Task: estimate the rev-vdW-DF2 result for the band of the O-C stretch of CH3 bonded to O (mixed with the Si-O stretch of O bonded to C and Si; the higher in wavenumber of 2 such; one mode per cell) at the reacting site after the step O-H* + SiPh(OMe)3 → O-SiPh(OMe)2* + MeOH on a-SiO2 (4.1 OH/nm²) (1.5 nm² surface cell) (remark: one small patch, and a learned potential made the glass; the product may have lower forms).
Answer: average bond length for the stretching mode 1.433 Å